We ran HSE06 on Cl occupying the oxygen site in underdense a-InGaZnO4 (ρ = 5.53 g cm⁻³) (O site with bonds of 1.86 Å to Ga, 1.94 Å to Zn, and 2.32 and 2.40 Å to In before substitution) (remark: a learned potential made the glass; not checked against measurements; one site in one model; the ion has left its site, so it's more like an interstitial near a neutral vacancy; includes a lasting rearrangement of the glass; a lower form of another sort isn't counted) and found that its transition level ε(-1/+1) measured down from the CBM is -0.21 eV.
We ran DD-PBE0 on N_O in amorphous In-Ga-Zn-O (In:Ga:Zn = 2:1:1) (site-averaged) (remark: a learned potential made the glass; not checked against measurements, and a related check on crystals missed; a single hole may be bound too weakly) and found that its transition level ε(0/+1) measured down from the CBM is 1.09 eV, its transition level ε(-1/0) measured down from the CBM is 1.18 eV, its transition level ε(0/+1) measured from the VBM is 2.10 eV and its transition level ε(-1/0) measured from the VBM is 2.00 eV.
We ran DD-PBE0 on F_O in amorphous In-Ga-Zn-O (In:Ga:Zn = 2:1:3) (O site originally coordinated by two Zn at 1.94 and 1.97 Å and two In at 2.12 and 2.27 Å) (remark: a learned potential made the glass; not checked against measurements; one site in one model; the ion has left its site, so it's more like an interstitial near a neutral vacancy) and found that its transition level ε(-1/+1) measured down from the CBM is -0.19 eV.
We ran HSE06 (relaxed in HSE06) on interstitial O in amorphous In-Ga-Zn-O with an In:Ga:Zn atomic ratio of 3:1:1 (at a site where it relaxes in charge state 0 to a peroxide ion, with O–In bonds of 2.26, 2.29 and 2.31 Å on one O and 2.27 and 2.28 Å on the other) (remark: a learned potential made the glass; not checked against measurements, and a related check on crystals missed; the RPA puts such levels lower in energy; one site in one model) and found that its transition level ε(-2/0) measured down from the CBM is 0.20 eV.
When N_O in amorphous In-Ga-Zn-O (In:Ga:Zn = 5:1:3) (O site with bonds of 1.92 Å to Ga, 2.14 Å to Zn, and 2.26 and 2.28 Å to In before substitution) is calculated with HSE06 (relaxed in HSE06) (remark: a learned potential made the glass; not checked against measurements, and a related check on crystals missed; the RPA puts such levels lower in energy; one site in one model), the transition level ε(-1/+1) measured down from the CBM is 0.66 eV.
We ran HSE06 on F_O in amorphous In-Ga-Zn-O (In:Ga:Zn = 1:1:2) (O site, original bond lengths Ga–O 1.92 Å, Zn–O 1.94 and 2.03 Å, In–O 2.20 Å) (remark: a learned potential made the glass; not checked against measurements; one site in one model; the ion has left its site, so it's more like an interstitial near a neutral vacancy; includes a lasting rearrangement of the glass) and found that its transition level ε(-1/+1) measured down from the CBM is -0.69 eV.
We ran HISS on N_O in amorphous In-Ga-Zn-O (In:Ga:Zn = 4:1:1) (on a threefold-coordinated O site with In neighbors at 2.07, 2.10 and 2.23 Å in the pristine host) (remark: a learned potential made the glass; not checked against measurements, and a related check on crystals missed; a single hole may be bound too weakly; one site in one model) and found that its transition level ε(0/+1) measured down from the CBM is 0.16 eV, its transition level ε(-1/0) measured down from the CBM is 0.54 eV, its transition level ε(0/+1) measured from the VBM is 2.94 eV and its transition level ε(-1/0) measured from the VBM is 2.56 eV.
When substitutional N on the O site in amorphous In-Ga-O (In:Ga = 1:2) (O site originally coordinated by three Ga at 1.90, 1.90 and 1.97 Å and one In at 2.54 Å) is calculated with DD-PBE0 (remark: a learned potential made the glass; not checked against measurements, and a related check on crystals missed; one site in one model), the transition level ε(-1/+1) measured down from the CBM is 1.92 eV and the transition level ε(-1/+1) measured from the VBM is 2.15 eV.
When an interstitial O2 molecule in amorphous In-Ga-Zn oxide (In:Ga:Zn = 10:1:1) (at a site beside a void where it rests at charge 0 as a triplet O2 molecule, with O bonded to Zn at 2.32 Å, and O bonded to no metal) is calculated with DD-PBE0 (remark: a learned potential made the glass; not checked against measurements, and a related check on crystals missed; one site in one model), the transition level ε(-2/0) measured down from the CBM is 0.43 eV, the transition level ε(-1/0) measured down from the CBM is 0.62 eV and the transition level ε(-2/-1) measured down from the CBM is 0.24 eV.
When interstitial O in amorphous In-Ga oxide (In:Ga = 2:1) (at a site where it rests at charge 0 as a peroxide ion, with O bonded to In at 2.26 Å, In at 2.35 Å, and O bonded to Ga at 1.93 Å, In at 2.21 Å, In at 2.40 Å) is calculated with HSE06 (remark: a learned potential made the glass; not checked against measurements, and a related check on crystals missed; a single hole may be bound too weakly; one site in one model; includes a lasting rearrangement of the glass), the transition level ε(-2/-1) measured down from the CBM is 1.33 eV and the transition level ε(-2/-1) measured from the VBM is 1.24 eV.
When interstitial O in amorphous In-Zn oxide (In:Zn = 1:2) (at a site where it rests at charge 0 as a peroxide ion, with O bonded to Zn at 1.95 Å, Zn at 2.30 Å, In at 2.31 Å, and O bonded to Zn at 1.93 Å, Zn at 2.11 Å, Zn at 2.41 Å) is calculated with HSE06 (relaxed in HSE06) (remark: a learned potential made the glass; not checked against measurements, and a related check on crystals missed; the RPA puts such levels lower in energy; one site in one model), the transition level ε(-2/0) measured down from the CBM is 0.57 eV.
When O at an interstitial site in amorphous In-Ga oxide (In:Ga = 1:5 at. ratio) (O_a–O_b peroxo species when q = 0, r(O_a–Ga) = 2.00, 2.02 Å, r(O_b–Ga) = 1.86 Å, r(O_b–In) = 2.52 Å) is calculated with DD-PBE0 (remark: a learned potential made the glass; not checked against measurements, and a related check on crystals missed; one site in one model), the transition level ε(-2/0) measured down from the CBM is 1.68 eV and the transition level ε(-2/0) measured from the VBM is 2.74 eV.
When F on O's site in amorphous In-Ga-Zn oxide (In:Ga:Zn = 1:3:6) (at an O site originally bonded to Ga at 1.93 Å, Zn at 1.96 Å, Zn at 1.99 Å, Zn at 2.05 Å) is calculated with DD-PBE0 (remark: a learned potential made the glass; not checked against measurements; one site in one model), the transition level ε(-1/+1) measured down from the CBM is -0.45 eV.
We ran r2SCAN on substitutional N on the O site in amorphous Ga-Zn-O (Ga:Zn = 1:1) (3-fold O site, pre-defect distances 1.80/1.83 Å to Ga and 1.95 Å to Zn) (remark: a learned potential made the glass; not checked against measurements, and a related check on crystals missed; the RPA puts such levels lower in energy; one site in one model) and found that its transition level ε(-1/+1) measured down from the CBM is 0.84 eV.
We ran HSE06 (relaxed in HSE06) on F_O in amorphous In-Ga-Zn-O (In:Ga:Zn = 2:1:2) (O site with bonds of 1.88 Å to Zn, 2.07 Å to Ga, and 2.16 and 2.34 Å to In before substitution) (remark: a learned potential made the glass; not checked against measurements; one site in one model) and found that its transition level ε(-1/+1) measured down from the CBM is -0.53 eV.
When interstitial O in amorphous In-Ga-Zn-O with an In:Ga:Zn atomic ratio of 1:1:4 (at a site where it rests at charge 0 as a peroxide ion, with O bonded to Ga at 1.87 Å, Zn at 2.01 Å, and O bonded to In at 2.10 Å, Ga at 2.16 Å) is calculated with DD-PBE0 (remark: a learned potential made the glass; not checked against measurements, and a related check on crystals missed; one site in one model; includes a lasting rearrangement of the glass), the transition level ε(-2/0) measured down from the CBM is 1.99 eV and the transition level ε(-2/0) measured from the VBM is 1.33 eV.